Simulation summary

PBEsol gives Ga substituting for Ge in LaTaGe (P4/nmm) (1 in 8) a substitution energy of 0.93 eV. r2SCAN predicts that Lu substituting for La in La3BiO6 (R-3) (1 in 12) has a substitution energy of 0.02 eV. GAM predicts that a Hf-on-Ti substitution (Hf_Ti) in Ti₃Zn₃N (Fd3̄m) (1-in-12 replacement) (remark: doubtful: it includes the strain energy of another functional's geometry) has a substitution energy of 0.00 eV. HSE06 predicts that a Fe-on-Au substitution (Fe_Au) in delta-AuSn (1-in-16 replacement) (remark: doubtful: it includes the strain energy of another functional's geometry) has a substitution energy of 0.61 eV. MACE-MPA-0 (machine-learned potential) predicts that a Hf-on-Mo substitution (Hf_Mo) (site 1 of 2) in molybdenum mononitride (P6₃/mmc) (1-in-36 replacement) has a substitution energy of -1.95 eV. r2SCAN+rVV10 predicts that Cl substituting for O (site 6 of 6) in CaLaFeSnO6 (Pc) (1 in 24) (remark: not the ground state; doubtful: it includes the strain energy of another functional's geometry) has a substitution energy of 3.03 eV. PBEsol gives a Rh-on-Lu substitution (Rh_Lu) in lutetium pyrosilicate (C2/m) (1-in-6 replacement) a substitution energy of 8.74 eV. PET-MAD-S 1.6 (machine-learned potential) gives a La-on-Y substitution (La_Y) (14-fold site) in Y₄RuPt₃ (P4/mmm) (1-in-16 replacement) a substitution energy of 0.47 eV. LDA predicts that Te substituting for Ti in 1T-TiSe2 (P-3m1) (1 in 9) (remark: doubtful: it includes the strain energy of another functional's geometry) has a substitution energy of 4.07 eV. r2SCAN+SOC predicts that an Ag-on-Pd substitution (Ag_Pd) (5-fold site) in LaPd₂SbP (Cmme) (1-in-12 replacement) (remark: doubtful: it includes the strain energy of another functional's geometry) has a substitution energy of 1.53 eV. PBEsol predicts that an O-on-N substitution (O_N) in Ba₈AuN₂ (P1̄) (1-in-6 replacement) has a substitution energy of -3.64 eV. PBEsol predicts that a Mn-on-Fe substitution (Mn_Fe) (site 2 of 2) in Fe₂TlSnO₆ (R3) (1-in-8 replacement) (remark: doubtful) has a substitution energy of -0.81 eV. AM05 predicts that an Al-on-Cd substitution (Al_Cd) (site 2 of 3) in Cd₃PCl₃ (Pm) (1-in-12 replacement) (remark: doubtful: it includes the strain energy of another functional's geometry) has a substitution energy of 0.33 eV. HSE06 gives a Fe-on-Ru substitution (Fe_Ru) in V₅RuGe₂ (P4̄m2) (1-in-4 replacement) a substitution energy of 2.28 eV. HSE06 predicts that Ag at a substitutional site (Ag_Mo) in molybdenum (Im3̄m) (1-in-32 replacement) (remark: doubtful) has a substitution energy of 2.07 eV. HSE06 predicts that a Li-on-Ni substitution (Li_Ni) in Ni₂In₃ (P3̄m1) (1-in-12 replacement) has a substitution energy of 0.11 eV. PET-OMAD-S (machine-learned potential) gives a Ge-on-Ga substitution (Ge_Ga) in Ag₆ZnGa (P4/mmm) (1-in-4 replacement) a substitution energy of 0.44 eV. r2SCAN gives a Hg-on-Al substitution (Hg_Al) in 3R-cuprous aluminate (1-in-7 replacement) (remark: doubtful) a substitution energy of 9.29 eV. PBEsol predicts that a Sb-on-Si substitution (Sb_Si) in HfRh₄Zn₂Si (P4/mmm) (1-in-4 replacement) has a substitution energy of 1.54 eV. r2SCAN predicts that a S-on-Se substitution (S_Se) (3-fold site) in a sheet of arsenic selenide (1-in-27 replacement) has a substitution energy of 0.09 eV. r2SCAN+rVV10 gives Mn substituting for Sc in Sc6MoO12 (R-3) (1 in 18) (remark: doubtful: it includes the strain energy of another functional's geometry) a substitution energy of 4.70 eV. LDA predicts that Ir substituting for Pd in Pd2In3 (P-3m1) (1 in 12) (remark: doubtful: it includes the strain energy of another functional's geometry) has a substitution energy of 0.82 eV. PBEsol predicts that Cd at a substitutional site (Cd_Al) in aluminum (I4/mmm) (1-in-36 replacement) has a substitution energy of 0.48 eV. PBEsol gives an Ag-on-Ir substitution (Ag_Ir) (4-fold site) in La₂Ir₃CuP₄ (C222) (1-in-9 replacement) (remark: doubtful: it relaxed to a cell whose proportions differ from the given one's by over 8%) a substitution energy of 0.32 eV.